DFT results

compound & system & functional & remark & result \\
\hline
Ga₂O₃ with an amorphous structure & O atom (bonded to 3 Ga; 2.93 Å from the defect) at interstitial H (charge +1; as a hydroxyl; nearest metals Ga at 2.4 Å, Ga at 2.5 Å, Ga at 2.7 Å, Ga at 3.1 Å and Ga at 3.3 Å) & DFT (r2SCAN) & not checked against measurements; a learned potential made the glass; includes a lasting rearrangement of the glass; without the cell's charged background, about 0.2 eV higher per unit of positive charge; with the core hole its sign may differ & O 1s BE shift (initial state only) vs. mean O BE of the defect-free film 0.37 eV; initial-state oxygen 1s core-electron binding energy minus that of the same atom without the defect 0.01 eV \\
amorphous ternary oxide containing indium and gallium in a mole ratio of 1 to 1 & O atom (bonded to 2 In and 1 Ga; 3.56 Å from the defect) at interstitial H (charge -1; as a hydroxyl; nearest metals In at 2.6 Å, In at 2.7 Å, Ga at 2.8 Å, In at 2.8 Å and In at 3.0 Å) & DFT (r2SCAN) & not checked against measurements; a learned potential made the glass; the structure isn't a minimum in HSE06; metals trap two of the electrons, and in HSE06 such forms are almost never as stable as charge +1; includes a lasting rearrangement of the glass; without the cell's charged background, about 0.2 eV higher per unit of positive charge; with the core hole its sign may differ & O 1s BE shift (initial state only) vs. mean O BE of the defect-free film -0.56 eV; initial-state oxygen 1s core-electron binding energy minus that of the same atom without the defect 0.07 eV \\
amorphous InGaZnO_x (In/Ga/Zn molar ratio 1/1/2) & O atom (bonded to 1 In, 1 Ga and 1 Zn; 3.07 Å from the defect) at an O vacancy holding one H (charge +1; as H on metal; the missing O was bonded to 1 In and 2 Zn; nearest metals Zn at 1.8 Å, Zn at 1.9 Å, In at 2.8 Å, Zn at 2.8 Å and Zn at 3.3 Å) & DFT (r2SCAN) & not checked against measurements; a learned potential made the glass; without the cell's charged background, about 0.2 eV higher per unit of positive charge; with the core hole its sign may differ & O 1s BE shift (initial state only) vs. mean O BE of the defect-free film 0.34 eV; initial-state oxygen 1s core-electron binding energy minus that of the same atom without the defect -0.02 eV \\
amorphous InGaZnO_x (In/Ga/Zn molar ratio 3/1/1) & O atom (bonded to 3 In and 1 Ga; 3.68 Å from the defect) at an O vacancy (charge +2; the missing O was bonded to 3 In; nearest metals In at 2.6 Å, In at 2.6 Å, In at 2.7 Å, In at 3.1 Å and In at 3.5 Å) & DFT (r2SCAN) & not checked against measurements; a learned potential made the glass; without the cell's charged background, about 0.2 eV higher per unit of positive charge; with the core hole its sign may differ & O 1s BE shift (initial state only) vs. mean O BE of the defect-free film 0.16 eV; initial-state oxygen 1s core-electron binding energy minus that of the same atom without the defect 0.01 eV \\
amorphous ternary oxide containing indium and zinc in a mole ratio of 2 to 1 & O atom (bonded to 3 In and 1 Zn; 2.89 Å from the defect) at an O vacancy holding one H (charge -1; as H on metal; the missing O was bonded to 3 In; nearest metals In at 1.5 Å, In at 2.1 Å, In at 2.4 Å, Zn at 2.4 Å and In at 3.6 Å) & DFT (r2SCAN) & not checked against measurements; a learned potential made the glass; it may ionize in a larger cell; metals trap two of the electrons, and in HSE06 such forms are almost never as stable as charge +1; includes a lasting rearrangement of the glass; without the cell's charged background, about 0.2 eV higher per unit of positive charge; with the core hole its sign may differ & O 1s BE shift (initial state only) vs. mean O BE of the defect-free film 0.62 eV; initial-state oxygen 1s core-electron binding energy minus that of the same atom without the defect 0.39 eV \\
a-InGaZnO₄ cooled at a rate of 3 × 10¹² K/s & O atom (bonded to 1 In and 2 Ga; 2.58 Å from the defect) at an O vacancy holding two H (charge +2; as one H on metal and a hydroxyl; the missing O was bonded to 3 In and 1 Zn; nearest metals In at 2.1 Å, In at 2.1 Å, In at 2.6 Å, Zn at 2.7 Å and Ga at 3.2 Å) & DFT (r2SCAN) & not checked against measurements; a learned potential made the glass; without the cell's charged background, about 0.2 eV higher per unit of positive charge; with the core hole its sign may differ & O 1s BE shift (initial state only) vs. mean O BE of the defect-free film -0.29 eV; initial-state oxygen 1s core-electron binding energy minus that of the same atom without the defect 0.11 eV \\
amorphous InGaZnO_x (In/Ga/Zn molar ratio 3/1/2) & O atom (bonded to 1 In, 1 Ga and 1 Zn; 3.02 Å from the defect) at interstitial H (charge -1; as H on metal; nearest metals Zn at 1.6 Å, Zn at 1.7 Å, Ga at 3.1 Å, In at 3.3 Å and In at 3.3 Å) & DFT (r2SCAN) & not checked against measurements; a learned potential made the glass; usually not the lowest form at this charge; without the cell's charged background, about 0.2 eV higher per unit of positive charge; with the core hole its sign may differ & O 1s BE shift (initial state only) vs. mean O BE of the defect-free film -0.19 eV; initial-state oxygen 1s core-electron binding energy minus that of the same atom without the defect -0.19 eV \\
amorphous ternary oxide containing gallium and zinc in a mole ratio of 1 to 5 & O atom (bonded to 2 Ga and 1 Zn; 2.94 Å from the defect) at an O vacancy holding two H (charge 0; as two H on metals; the missing O was bonded to 2 Ga and 1 Zn; nearest metals Ga at 1.7 Å, Zn at 1.9 Å, Ga at 2.9 Å, Zn at 3.4 Å and Zn at 3.6 Å) & DFT (r2SCAN) & not checked against measurements; a learned potential made the glass; includes a lasting rearrangement of the glass; with the core hole its sign may differ & O 1s BE shift (initial state only) vs. mean O BE of the defect-free film 0.06 eV; initial-state oxygen 1s core-electron binding energy minus that of the same atom without the defect -0.12 eV \\
amorphous ternary oxide containing gallium and zinc in a mole ratio of 5 to 1 & O atom (bonded to 3 Ga and 1 Zn; 2.57 Å from the defect) at an O vacancy (charge 0; the missing O was bonded to 3 Ga; nearest metals Ga at 1.4 Å, Ga at 1.5 Å, Ga at 2.1 Å, Ga at 3.2 Å and Ga at 3.3 Å) & DFT (r2SCAN) & not checked against measurements; a learned potential made the glass; with the core hole its sign may differ & O 1s BE shift (initial state only) vs. mean O BE of the defect-free film 0.24 eV; initial-state oxygen 1s core-electron binding energy minus that of the same atom without the defect -0.20 eV \\
amorphous ternary oxide containing indium and gallium in a mole ratio of 1 to 2 & O vacancy holding one H (charge -1; with two electrons trapped on metals) & DFT (r2SCAN) & not checked against measurements; a learned potential made the glass; without the cell's charged background, about 0.2 eV higher per unit of positive charge; with the core hole its sign may differ; some sites may ionize in a larger cell; most sites are probably less stable than at charge +1 & initial-state O 1s core-level shift (CLS) in binding energy versus the same atoms in the pristine host, averaged first over O within a 4 Å radius of the defect and then over 5 defect sites -0.03 eV; initial-state O 1s binding energy shift (averaged over O atoms within 4 Å of the defect, relative to the same atoms in the defect-free structure, minimum of 5 sites) -0.22 eV; initial-state O 1s binding energy shift (averaged over O atoms within 4 Å of the defect, relative to the same atoms in the defect-free structure, maximum of 5 sites) 0.18 eV \\
amorphous In-Ga-Zn oxide (In:Ga:Zn = 2:1:3) & O atom (bonded to 3 In; to 3 In and 1 Zn without the defect; 2.76 Å from the defect) at an O vacancy holding two H (charge 0; as two H on metals; the missing O was bonded to 1 In and 2 Zn; nearest metals Zn at 2.2 Å, In at 2.2 Å, Zn at 2.4 Å, In at 2.9 Å and Zn at 3.2 Å) & DFT (r2SCAN) & not checked against measurements; a learned potential made the glass; with the core hole its sign may differ & O 1s BE shift (initial state only) vs. mean O BE of the defect-free film -0.62 eV; initial-state oxygen 1s core-electron binding energy minus that of the same atom without the defect -0.16 eV \\
amorphous InGaZnO_x (In/Ga/Zn molar ratio 2/2/1) & O atom (bonded to 3 In and 1 Ga; to 2 In and 1 Ga without the defect; 3.18 Å from the defect) at interstitial H (charge -1; as H on metal; nearest metals Ga at 1.6 Å, In at 2.7 Å, Zn at 2.8 Å, In at 3.1 Å and Ga at 3.5 Å) & DFT (r2SCAN) & not checked against measurements; a learned potential made the glass; usually not the lowest form at this charge; includes a lasting rearrangement of the glass; without the cell's charged background, about 0.2 eV higher per unit of positive charge; with the core hole its sign may differ & O 1s BE shift (initial state only) vs. mean O BE of the defect-free film 0.05 eV; initial-state oxygen 1s core-electron binding energy minus that of the same atom without the defect -0.06 eV \\
In₂O₃ with an amorphous structure & O atom (bonded to 3 In; 3.89 Å from the defect) at interstitial H (charge -1; as H on metal; nearest metals In at 1.8 Å, In at 2.0 Å, In at 3.1 Å, In at 3.4 Å and In at 3.4 Å) & DFT (r2SCAN) & not checked against measurements; a learned potential made the glass; usually not the lowest form at this charge; includes a lasting rearrangement of the glass; without the cell's charged background, about 0.2 eV higher per unit of positive charge; with the core hole its sign may differ & O 1s BE shift (initial state only) vs. mean O BE of the defect-free film -0.69 eV; initial-state oxygen 1s core-electron binding energy minus that of the same atom without the defect -0.12 eV \\
amorphous InGaZnO_x (In/Ga/Zn molar ratio 1/2/1) & O atom (bonded to 3 Ga; 3.45 Å from the defect) at an O vacancy (charge +2; the missing O was bonded to 2 Ga and 1 Zn; nearest metals Zn at 2.1 Å, Ga at 2.7 Å, Ga at 2.9 Å, Ga at 3.3 Å and Ga at 3.3 Å) & DFT (r2SCAN) & not checked against measurements; a learned potential made the glass; includes a lasting rearrangement of the glass; without the cell's charged background, about 0.2 eV higher per unit of positive charge; with the core hole its sign may differ & O 1s BE shift (initial state only) vs. mean O BE of the defect-free film 0.40 eV; initial-state oxygen 1s core-electron binding energy minus that of the same atom without the defect 0.17 eV \\
amorphous In-Zn oxide (In:Zn = 1:2) & O atom (bonded to 3 In and 1 Zn; 3.20 Å from the defect) at an O vacancy holding one H (charge +1; as H on metal; the missing O was bonded to 3 In and 1 Zn; nearest metals Zn at 2.1 Å, In at 2.1 Å, In at 2.6 Å, In at 3.1 Å and In at 3.2 Å) & DFT (r2SCAN) & not checked against measurements; a learned potential made the glass; without the cell's charged background, about 0.2 eV higher per unit of positive charge; with the core hole its sign may differ & O 1s BE shift (initial state only) vs. mean O BE of the defect-free film 0.47 eV; initial-state oxygen 1s core-electron binding energy minus that of the same atom without the defect 0.18 eV \\
amorphous InGaZnO_x (In/Ga/Zn molar ratio 1/3/2) & O atom (bonded to 2 In and 1 Ga; 2.57 Å from the defect) at an O vacancy (charge +2; the missing O was bonded to 1 In and 2 Ga; nearest metals Ga at 2.3 Å, In at 2.3 Å, Ga at 2.8 Å, Ga at 3.2 Å and Ga at 3.2 Å) & DFT (r2SCAN) & not checked against measurements; a learned potential made the glass; without the cell's charged background, about 0.2 eV higher per unit of positive charge; with the core hole its sign may differ & O 1s BE shift (initial state only) vs. mean O BE of the defect-free film 0.15 eV; initial-state oxygen 1s core-electron binding energy minus that of the same atom without the defect 0.09 eV \\
amorphous In-Ga-Zn oxide (In:Ga:Zn = 4:1:1) & O atom (bonded to 1 In, 1 Ga and 1 Zn; to 2 In, 1 Ga and 1 Zn without the defect; 3.52 Å from the defect) at interstitial H (charge -1; as a hydroxyl; nearest metals Ga at 2.5 Å, In at 2.6 Å, In at 2.7 Å, Ga at 2.8 Å and In at 3.1 Å) & DFT (r2SCAN) & not checked against measurements; a learned potential made the glass; metals trap two of the electrons, and in HSE06 such forms are almost never as stable as charge +1; includes a lasting rearrangement of the glass; without the cell's charged background, about 0.2 eV higher per unit of positive charge; with the core hole its sign may differ & O 1s BE shift (initial state only) vs. mean O BE of the defect-free film -0.34 eV; initial-state oxygen 1s core-electron binding energy minus that of the same atom without the defect -0.90 eV \\
amorphous InGaZnO_x (In/Ga/Zn molar ratio 1/1/4) & O atom (bonded to 2 In, 1 Ga and 1 Zn; 3.92 Å from the defect) at an O vacancy holding one H (charge -1; as H on metal; the missing O was bonded to 1 Ga and 2 Zn; nearest metals Ga at 1.9 Å, Zn at 2.0 Å, Zn at 2.5 Å, Zn at 3.5 Å and Zn at 3.6 Å) & DFT (r2SCAN) & not checked against measurements; a learned potential made the glass; metals trap two of the electrons, and in HSE06 such forms are almost never as stable as charge +1; includes a lasting rearrangement of the glass; without the cell's charged background, about 0.2 eV higher per unit of positive charge; with the core hole its sign may differ & O 1s BE shift (initial state only) vs. mean O BE of the defect-free film 0.69 eV; initial-state oxygen 1s core-electron binding energy minus that of the same atom without the defect 0.15 eV \\
amorphous InGaZnO_x (In/Ga/Zn molar ratio 10/1/1) & O atom (bonded to 3 In and 1 Zn; 3.95 Å from the defect) at interstitial H (charge +1; as a hydroxyl; nearest metals Zn at 2.2 Å, In at 2.5 Å, In at 2.6 Å, In at 2.7 Å and In at 2.9 Å) & DFT (r2SCAN) & not checked against measurements; a learned potential made the glass; without the cell's charged background, about 0.2 eV higher per unit of positive charge; with the core hole its sign may differ & O 1s BE shift (initial state only) vs. mean O BE of the defect-free film -0.23 eV; initial-state oxygen 1s core-electron binding energy minus that of the same atom without the defect 0.07 eV \\
amorphous ternary oxide containing indium and gallium in a mole ratio of 2 to 1 & O atom (bonded to 2 In and 1 Ga; 2.53 Å from the defect) at an O vacancy holding one H (charge -1; as H on metal; the missing O was bonded to 3 In and 1 Ga; nearest metals In at 1.7 Å, Ga at 2.2 Å, In at 2.2 Å, Ga at 2.5 Å and Ga at 3.5 Å) & DFT (r2SCAN) & not checked against measurements; a learned potential made the glass; metals trap two of the electrons, and in HSE06 such forms are almost never as stable as charge +1; without the cell's charged background, about 0.2 eV higher per unit of positive charge; with the core hole its sign may differ & O 1s BE shift (initial state only) vs. mean O BE of the defect-free film 0.04 eV; initial-state oxygen 1s core-electron binding energy minus that of the same atom without the defect 0.62 eV \\
amorphous InGaZnO_x (In/Ga/Zn molar ratio 4/2/3) & O atom (neighbours Zn at 1.89 Å (which has 4 O), Zn at 1.96 Å (4 O), In at 2.05 Å (4 O), In at 2.62 Å (6 O); 1.84 Å from the defect) at an O vacancy (charge +2; the missing O was bonded to 2 In, 1 Ga and 1 Zn; nearest metals Zn at 2.0 Å, In at 2.2 Å, Ga at 2.3 Å, In at 2.6 Å and Zn at 3.1 Å) & DFT (r2SCAN) & not checked against measurements; a learned potential made the glass; without the cell's charged background, about 0.2 eV higher per unit of positive charge; with the core hole its sign may differ & O 1s BE shift (initial state only) vs. mean O BE of the defect-free film 0.73 eV; initial-state oxygen 1s core-electron binding energy minus that of the same atom without the defect 0.41 eV \\
amorphous ternary oxide containing indium and zinc in a mole ratio of 1 to 3 & O atom (bonded to 2 In and 1 Zn; to 2 In and 2 Zn without the defect; 2.44 Å from the defect) at an O vacancy holding two H (charge +2; as one H on metal and a hydroxyl; the missing O was bonded to 2 In and 2 Zn; nearest metals Zn at 1.8 Å, Zn at 2.3 Å, In at 2.5 Å, In at 2.6 Å and Zn at 2.8 Å) & DFT (r2SCAN) & not checked against measurements; a learned potential made the glass; without the cell's charged background, about 0.2 eV higher per unit of positive charge; with the core hole its sign may differ & O 1s BE shift (initial state only) vs. mean O BE of the defect-free film -0.09 eV; initial-state oxygen 1s core-electron binding energy minus that of the same atom without the defect -0.18 eV \\
amorphous InGaZnO_x (In/Ga/Zn molar ratio 5/1/3) & O atom (bonded to 2 In and 2 Zn; 3.95 Å from the defect) at interstitial H (charge -1; as a hydroxyl; nearest metals Zn at 2.4 Å, Ga at 2.5 Å, In at 2.6 Å, In at 2.7 Å and In at 2.8 Å) & DFT (r2SCAN) & not checked against measurements; a learned potential made the glass; metals trap two of the electrons, and in HSE06 such forms are almost never as stable as charge +1; without the cell's charged background, about 0.2 eV higher per unit of positive charge; with the core hole its sign may differ & O 1s BE shift (initial state only) vs. mean O BE of the defect-free film 0.10 eV; initial-state oxygen 1s core-electron binding energy minus that of the same atom without the defect 0.03 eV \\
amorphous In-Ga-Zn oxide (In:Ga:Zn = 5:1:6) & O atom (bonded to 2 In and 2 Zn; 2.94 Å from the defect) at an O vacancy holding one H (charge -1; as H on metal; the missing O was bonded to 3 In; nearest metals In at 1.9 Å, In at 2.2 Å, In at 2.4 Å, In at 2.5 Å and Ga at 3.6 Å) & DFT (r2SCAN) & not checked against measurements; a learned potential made the glass; it may ionize in a larger cell; metals trap two of the electrons, and in HSE06 such forms are almost never as stable as charge +1; includes a lasting rearrangement of the glass; without the cell's charged background, about 0.2 eV higher per unit of positive charge; with the core hole its sign may differ & O 1s BE shift (initial state only) vs. mean O BE of the defect-free film -0.15 eV; initial-state oxygen 1s core-electron binding energy minus that of the same atom without the defect -0.17 eV \\
amorphous InGaZnO_x (In/Ga/Zn molar ratio 2/3/1) & O atom (bonded to 1 In and 2 Ga; 3.91 Å from the defect) at interstitial H (charge -1; as H on metal; nearest metals Ga at 1.6 Å, In at 2.2 Å, Ga at 3.0 Å, Zn at 3.0 Å and Ga at 3.3 Å) & DFT (r2SCAN) & not checked against measurements; a learned potential made the glass; usually not the lowest form at this charge; includes a lasting rearrangement of the glass; without the cell's charged background, about 0.2 eV higher per unit of positive charge; with the core hole its sign may differ & O 1s BE shift (initial state only) vs. mean O BE of the defect-free film -0.10 eV; initial-state oxygen 1s core-electron binding energy minus that of the same atom without the defect -0.27 eV \\
amorphous InGaZnO_x (In/Ga/Zn molar ratio 2/1/1) & O atom (bonded to 3 In and 1 Zn; to 2 In and 1 Zn without the defect; 2.52 Å from the defect) at an O vacancy holding one H (charge -1; as H on metal; the missing O was bonded to 3 In and 1 Zn; nearest metals In at 2.0 Å, In at 2.1 Å, Zn at 2.3 Å, In at 2.5 Å and Zn at 3.3 Å) & DFT (r2SCAN) & not checked against measurements; a learned potential made the glass; it may ionize in a larger cell; metals trap two of the electrons, and in HSE06 such forms are almost never as stable as charge +1; includes a lasting rearrangement of the glass; without the cell's charged background, about 0.2 eV higher per unit of positive charge; with the core hole its sign may differ & O 1s BE shift (initial state only) vs. mean O BE of the defect-free film -0.23 eV; initial-state oxygen 1s core-electron binding energy minus that of the same atom without the defect -0.21 eV \\
amorphous Ga-Zn oxide (Ga:Zn = 1:1) & O atom (bonded to 2 Ga and 1 Zn; 3.01 Å from the defect) at interstitial H (charge -1; as H on metal; nearest metals Zn at 1.7 Å, Zn at 1.8 Å, Ga at 2.5 Å, Zn at 3.1 Å and Ga at 3.3 Å) & DFT (r2SCAN) & not checked against measurements; a learned potential made the glass; usually not the lowest form at this charge; without the cell's charged background, about 0.2 eV higher per unit of positive charge; with the core hole its sign may differ & O 1s BE shift (initial state only) vs. mean O BE of the defect-free film 0.08 eV; initial-state oxygen 1s core-electron binding energy minus that of the same atom without the defect -0.07 eV \\
amorphous ternary oxide containing indium and zinc in a mole ratio of 1 to 1 & O atom (neighbours Zn at 1.96 Å (which has 4 O), Zn at 2.02 Å (4 O), In at 2.26 Å (5 O), In at 2.27 Å (6 O); 2.52 Å from the defect) at an O vacancy (charge +2; the missing O was bonded to 2 In and 1 Zn; nearest metals In at 2.1 Å, Zn at 2.2 Å, In at 2.3 Å, Zn at 2.9 Å and In at 2.9 Å) & DFT (r2SCAN) & not checked against measurements; a learned potential made the glass; without the cell's charged background, about 0.2 eV higher per unit of positive charge; with the core hole its sign may differ & O 1s BE shift (initial state only) vs. mean O BE of the defect-free film 0.46 eV; initial-state oxygen 1s core-electron binding energy minus that of the same atom without the defect 0.69 eV \\
amorphous InGaZnO_x (In/Ga/Zn molar ratio 1/3/6) & O atom (bonded to 1 Ga and 2 Zn; 3.90 Å from the defect) at an O vacancy holding one H (charge +1; as H on metal; the missing O was bonded to 2 Ga and 1 Zn; nearest metals Ga at 1.8 Å, Zn at 2.3 Å, Ga at 2.3 Å, Zn at 3.1 Å and Ga at 3.1 Å) & DFT (r2SCAN) & not checked against measurements; a learned potential made the glass; without the cell's charged background, about 0.2 eV higher per unit of positive charge; with the core hole its sign may differ & O 1s BE shift (initial state only) vs. mean O BE of the defect-free film -0.26 eV; initial-state oxygen 1s core-electron binding energy minus that of the same atom without the defect 0.00 eV \\